First-principles data

breaking of the Si-N bond in a cluster model of SiCN, Si(NH₂)₃-NHSi(CH₃)₃, by HF with H₃O⁺ participation in the aqueous phase, 3 additional explicit water molecules, 1 M preassociated etchant, associative pathway by ωB97M-V/SMD//B3LYP-D4 (remark: this method missed its lab check; probably overstates the barrier, as another protonated group would leave first; ωB97M-V's Si-N barriers are far below those from measured etch rates) -> electronic part (gas phase) of the Gibbs activation barrier at 25 °C 26.8 kJ mol⁻¹, continuum solvation correction ΔΔG_solv to the free-energy barrier at 25 °C 24.7 kJ mol⁻¹, ZPE part of the Gibbs barrier (25 °C) -2.0 kJ mol⁻¹, thermal enthalpy contribution to ΔG‡ at 25 °C -1.0 kJ mol⁻¹, entropic contribution (−TΔS‡) to the Gibbs free energy of activation at 25 °C 2.5 kJ mol⁻¹
the reaction CH3CH* → CH3* + CH* on Al-terminated Al3Ta(110) by r²SCAN+rVV10//rev-vdW-DF2 (remark: not checked against measurements) -> Δ_rE for separately adsorbed species 0.24 eV
amorphous Si3N4 with 4.3 NH2 and 4.3 NH per nm², C atom (in C4F5; bonded to 2 F and C) of reacted hexafluorobutadiene (split into C4F5 (on N) and F (on Si)), coverage 0.86 per nm² by r²SCAN ΔSCF on r²SCAN+rVV10 geometries (remark: not checked against measurements; one small patch, and a learned potential made the glass; the surface is metastable, as it has a lower form; other products may be lower) -> initial-state contribution to the C 1s core-level shift relative to C bonded to 2 F and C in gas-phase C₄F₆ -1.34 eV
hydroxylated monoclinic ZrO₂(1̄11) surface with a bridging OH density of 4.5 nm⁻², reaction O-H* + O-Hf(NMe2)3* → (O)2Hf(NMe2)2* + HNMe2 (later ligand exchange; following O-H* + Hf(NMe2)4 → O-Hf(NMe2)3* + HNMe2; the grafted Hf is bonded to two O of the surface), periodic surface cell, 1.33 nm² by transition-state theory on r²SCAN+rVV10 (remark: this method missed its lab check on barriers; may be largely strain) -> log10 of the rate constant in s⁻¹ at 100 °C -1.9, log10 of the rate constant in s⁻¹ at 200 °C 1.2, log10 of the rate constant in s⁻¹ at 300 °C 3.3, log10 of the rate constant in s⁻¹ at 400 °C 4.7
titanium disilicide (TiSi₂) in Fddd, silicon interstitial (Siᵢ), a < b < c by PBEsol (remark: the same calculation in r2SCAN missed its lab check on diffusion in compounds) -> E_m (∥ a) 0.06 eV, activation energy for diffusion along a (formation + migration), stoichiometric crystal at 300 °C 2.54 eV, E_m along b 0.36 eV, activation energy Q for diffusion ∥ b, defect formation energy plus migration barrier, stoichiometric compound at 300 °C 2.83 eV, migration energy E_m (∥ c) 0.36 eV, activation energy for diffusion along c (formation + migration), stoichiometric crystal at 300 °C 2.83 eV
TS1 (Si(OH)₂F-OSiH₃ + H₃PO₄, Si–O cleavage, SiO₂ cluster model, aq.), 3 further explicit waters, etchant at 1 mol/L, associative path; at this point: Si-O forms by B3LYP-D4/C-PCM -> silicon–oxygen separation along the bond to the leaving group 1.617 angstrom, imaginary frequency magnitude 143 1/cm, Si-O distance (forming bond) 2.305 angstrom, angle between the forming bond and the leaving-group bond 81 degrees
an isolated pair of neutral Cd and Re atoms, lowest electronic state found, spin-unrestricted by scalar-relativistic r²SCAN -> number of unpaired electrons (n_α − n_β) at r = 0.45 Å 1, number of unpaired electrons (n_α − n_β) at r = 0.5 Å 1, number of unpaired electrons (n_α − n_β) at r = 0.7 Å 3, number of unpaired electrons (n_α − n_β) at r = 0.8 Å 3, number of unpaired electrons (n_α − n_β) at r = 0.9 Å 3, number of unpaired electrons (n_α − n_β) at r = 1 Å 3
S-covered Ni(100) at a coverage of 8.3 S atoms/nm², starting from the clean surface, reaction H2S(g) → S(surface) + H2(g), 0.96 nm^2 surface supercell by rev-vdW-DF2//r²SCAN+rVV10 (remark: r2SCAN+rVV10 missed its lab check; its electronic state is in doubt) -> avg. reaction energy, zero to current coverage -2.37 eV
Al₃N₄Y in Cm, substitutional carbon on the nitrogen site (C_N), ordered alloy structure, 2a position with a local environment of 2 Al and 2 Y, site–neighbour distances averaging 1.99 Å by r²SCAN with HSE06 band edges (remark: an unsure finite-size correction; the host's gap may be too narrow; this method missed its lab check) -> (3+/2+) thermodynamic transition level above the valence band edge 1.20 eV, (3+/2+) thermodynamic transition level below the conduction band edge 2.51 eV
SiGe (F-43m) with B on 6.25% of the Ge sites (1.5×10²¹ cm⁻³), ordered alloy, periodic array of neutral dopants, at the undoped r2SCAN lattice, no spin-orbit coupling by HSE06 on r²SCAN geometries (remark: not checked against measurements) -> energy of the L valley above the CBM (undoped) 0.426 eV, dopant-induced change in the L-valley offset from the conduction band edge -0.017 eV
alpha-MgPd₃, r2SCAN lattice parameters and atomic positions by r²SCAN + SOC -> Sharvin conductance per unit area through the (001) plane 0.372 ×10¹⁵ S/m², Sharvin conductance per unit area through the (100) plane 0.605 ×10¹⁵ S/m², Sharvin conductance per unit area through the (110) plane 0.610 ×10¹⁵ S/m², Sharvin conductance per unit area through the (101) plane 0.598 ×10¹⁵ S/m², Sharvin conductance per unit area through the (111) plane 0.606 ×10¹⁵ S/m²
aqueous half-reaction [SnF4(OH)2]²⁻ + 2 H⁺ + 2 e⁻ ⇌ [SnF4]²⁻ + 2 H2O by ωB97M-V/C-PCM//B3LYP-D4 with no outer waters (remark: the same calculation in ωB97M-V/SMD missed its lab check) -> standard electrode potential relative to the standard hydrogen electrode (SHE) -0.05 V
a-InGaZnO₄ at a low density of 4.75 g/cm³, O atom (neighbours Ga at 1.85 Å (which has 4 O), Zn at 1.99 Å (4 O), In at 2.07 Å (5 O)), defect-free quenched configuration #4, spectral broadening 1 eV, measured ZnO peak used as the energy calibration standard by r²SCAN with half a core hole (remark: not checked against measurements; a learned potential made the glass) -> σ_peak (O K-edge absorption, 1st of 3 peaks) 0.90 Mb, O K-edge absorption cross section at the 2nd of 3 peaks 0.80 Mb, absolute height of the 3rd of 3 oxygen K-edge absorption peaks 0.96 Mb
MoO₂Cl₂(ads) on hex. MoSi₂(101̄1) (Si-term.) by RPBE//rev-vdW-DF2 (remark: the same calculation in rev-vdW-DF2 missed its lab check on binding energies) -> free energy of adsorption with harmonic vibrational contributions at 200 °C and 10 Pa -0.14 eV, free energy of adsorption with harmonic vibrational contributions at 300 °C and 10 Pa 0.15 eV, free energy of adsorption with harmonic vibrational contributions at 400 °C and 10 Pa 0.44 eV
stack of amorphous Al2O3 on SnO(001), interface #1 by r²SCAN+rVV10 (remark: one small model of the interface; the same calculation in HSE06 missed its lab check) -> valence band edge of SnO relative to that of amorphous Al₂O₃ 2.33 eV, CBO, CBM of a-Al₂O₃ minus CBM of SnO 1.97 eV
amorphous In-Ga-Zn-O (In:Ga:Zn = 1:1:2), H atom (of a hydroxyl; nearest O at 1.018 and 1.58 Å; its O has Zn at 2.13 Å (which has 4 O), In at 2.17 Å (5 O), In at 2.39 Å (5 O)) at interstitial H (charge +1; as a hydroxyl; nearest metals In at 2.5 Å, Zn at 2.5 Å, In at 2.7 Å, In at 2.7 Å and Zn at 2.7 Å) by LAK on r²SCAN geometries (remark: such values missed their lab check, which had only other elements; a learned potential made the glass) -> ²H QCC (C_Q) 0.151 MHz, asymmetry parameter η of the electric field gradient tensor 0.06
gas-phase reaction SbCl2(NiPr2) → SbCl2 + NiPr2 by a collision-limit estimate on CCSD(T)//PBE0-D3(BJ) (remark: not checked against measurements) -> upper-limit estimate of log10(k_∞ / s⁻¹) at T = 200 °C -6.2, upper-limit estimate of log10(k_∞ / s⁻¹) at T = 300 °C -1.6, upper-limit estimate of log10(k_∞ / s⁻¹) at T = 400 °C 1.6
the gas-phase reaction EtCpH → EtCp + H, EtCpH: 1-ethylcyclopentadiene by a collision-limit estimate on ωB97M(2)//PBE0-D3(BJ) with Lindemann falloff (remark: not checked against measurements) -> log₁₀ k_ub (s⁻¹), upper bound at T = 300 °C and p(N₂) = 100 Pa -14.0
O interstitial in amorphous In-Ga-Zn-O (In:Ga:Zn = 1:3:6), at a site where it rests at charge 0 as a peroxide ion, with O bonded to Zn at 2.04 Å, In at 2.27 Å, Zn at 2.34 Å, and O bonded to Zn at 1.99 Å, Zn at 2.12 Å by HSE06 (relaxed in HSE06) (remark: a learned potential made the glass; not checked against measurements, and a related check on crystals missed; one site in one model) -> correlation energy U including structural relaxation -0.34 eV
a-SiO₂ with an OH site density of 4.1 sites/nm², reaction O-H* + MoO2Br2 → O-MoO2Br* + HBr, simulation cell cross-section 1.45 nm² by r²SCAN+rVV10 (remark: this method missed its lab check on barriers; one patch of a glass that a learned potential made; the slab has a lower form) -> energy barrier with respect to the adsorbed state 0.84 eV, energy of the transition state with respect to the separated reactants -0.05 eV
monoclinic hafnium(IV) oxide in P2₁/c, substitutional bromine on the oxygen site (Br_O), 3-fold Hf-coordinated O site, mean distance 2.08 Å, total magnetic moment 1 μB for q = +4 and 0 μB for q = +3 by DD-r²SCAN (remark: it has rearranged away from the named sites; one charge is never the lowest (negative U); the host also self-traps holes; such values missed their lab check) -> vertical photoionization energy for hole emission from charge state +4 1.82 eV
bare Mo(110) slab, F atom (bonded to W, and to 2 Mo of the surface; one of 2 alike) of intact adsorbed WF6, surface coverage 0.89 nm⁻² by r²SCAN+rVV10 (remark: partly dissociated, with a bond stretched by over 18%; at best metastable, as a reacted form is lower) -> F-W bond distance 2.25 angstrom, length of the shortest bond from fluorine to surface molybdenum 2.23 angstrom, largest F(adsorbate)–Mo(surface) bond distance 2.32 angstrom, height above the topmost non-hydrogen atom of the adsorbate-free surface 1.8 angstrom
diamond cubic elemental silicon, nitrogen on a lattice site (N_Si), lowest-energy configuration for each charge state by HSE06 -> Ω_rel at q = 0 -18.9 Å3, slope of the defect formation energy versus biaxial strain in the (001) plane (tensile positive) for charge state 0 145 meV/%, lowest slope of formation energy vs. tensile strain among defect orientations, uniaxial stress along [110], charge 0 8 meV/%, rate of change of the formation energy with uniaxial-stress tensile strain along [110], q = 0, highest value over orientations 128 meV/%
first transition state in the aqueous cleavage of the Si-Cl bond of Si(SiH3)3-Cl (a cluster model of silicon after a halogen's etch) by H3PO4, 3 further explicit waters, etchant at 1 mol/L, associative path; at this point: Si-O forms by B3LYP-D4/C-PCM -> silicon–chlorine separation along the bond to the leaving group 2.304 angstrom, imaginary frequency magnitude 60 1/cm, Si-O distance (forming bond) 2.208 angstrom, angle between the forming bond and the leaving-group bond 178 degrees